Computed values

Within DFT (LDA), AlScYN3 (Cm) (remark: doubtful: the gap is so narrow that the bands may be inverted) is found to have a me* of 0.29 m_0. Within DFT-r2SCAN, NiPtTi2Ge2 (P-4m2) is found to have a me* of 0.94 m_0. Sn2TlLiAs4 (I-4) (at 3 GPa) was studied in DFT-PBE (remark: doubtful: the gap is so narrow that the bands may be inverted), where its me* equals 0.03 m_0. ZrHf2S6 (C2/m) was studied in DFT-PBEsol (remark: doubtful), where its me* equals 0.55 m_0. potassium metatantalate (Pm-3m) (under uniaxial strain of -1.5% in the [111] direction) was studied in DFT-PBE (remark: doubtful: the result may have an error that comes from the set-up or the analysis), where its me* equals 0.41 m_0. In the lab, KTaO3 (Pm-3m) shows an electron mass of 0.5 m_e (density-of-states, degenerate n-type, Schottky barrier tunnelling). B4 magnesium selenide ([0001], [11-20] shear strain component = +5.4%) was studied in DFT-PBEsol, where its me* equals 0.19 m_0. Within DFT-PBEsol, cadmium metatantalate (P42/mnm) is found to have a me* of 1.33 m_0. SiGe (C2/m) (-0.75% biaxial strain in the (100) plane) was studied in DFT-PBEsol, where its me* equals 0.27 m_0. zirconium(IV) silicate (I41/amd) was studied in DFT-PBE, where its me* equals 3.28 m_0. octalithium plumbate (R-3) (under uniaxial strain of +0.8% in the [0001] direction) was studied in DFT-PBEsol, where its me* equals 0.65 m_0. Within DFT-PBE, ordered Ge0.5Si0.5O2 (C2221) (under uniaxial strain of +1% in the [001] direction) is found to have a me* of 0.53 m_0. Within BLYP, h-boron nitride (P63/mmc) (biaxial ε∥ = +1%, (0001) plane) is found to have a me* of 0.53 m_0. Na5LiS6 (Amm2) was studied in WC, where its me* equals 0.37 m_0. SnCl4 (P2/c) (+1.6% biaxial strain in the (001) plane) was studied in r²SCAN+D3(BJ) (remark: doubtful), where its me* equals 0.87 m_0. Al3Y2BN6 (Cm) (at 4.5 GPa) was studied in DFT-r2SCAN (remark: doubtful), where its me* equals 1.32 m_0. ordered W0.25Mo0.75S2 (Imm2) (biaxial ε∥ = +3%, (010) plane) was studied in PBE+D3(BJ), where its me* equals 0.60 m_0.